DFT results

crystal; symmetry; functional; net magnetization [μB per atom]
FeBi2LaO6; R3, no. 146; r2SCAN; 0.5